BaSnO3 (space group Pm-3m), (110) surface, cubic perovskite structure, 17.5 Å slab, relaxed in the 1×1 cell, a cut that shares one atomic plane's atoms between the two sides, with O outermost on both sides, for the Sn atom 1.26 Å below the outermost atom by DFT-r2SCAN (remark: may depend on the slab's thickness) => z − z_bulk (z along the outward surface normal) -0.08 angstrom, displacement parallel to the surface from the ideal bulk site 0.05 angstrom, Bader effective charge Q 2.38 e, shortest tin-oxygen distance 1.941 angstrom